Calculated properties

Task: estimate the PET-MAD-S 1.6 (machine-learned potential) result for triclinic KScGeBr₃Cl₃ [P1] (remark: without LO-TO splitting).
Answer: highest zone-center phonon 296 cm⁻¹

Q: What does HSE06 give for orthorhombic YMoO₃ [Pnma] (under uniaxial strain of +2.4% in the [001] direction, other dimensions fixed) (remark: not the ground state)?
A: The magnetic moment is 0.60 μB per atom.